{"compound": "diamond cubic Si", "space_group": "Fd-3m", "system": "Sb on Si's site next to Te on Si's site, in its lowest form at each charge", "method": "DFT-HSE06", "remark": "a charge isn't stable at this strain", "charge transition level ε(+1/0) relative to the VBM at +2% biaxial strain in the (001) plane, most favorable defect orientation [eV]": 0.844}